At the DFT-LDA level, In2AlGaPAs3 (space group Cm) (remark: doubtful: it includes the strain energy of another functional's geometry) shows a mixing energy relative to In2Al2PAs3 and In2Ga2PAs3 in the Fmm2 structure of 1.339 meV per atom.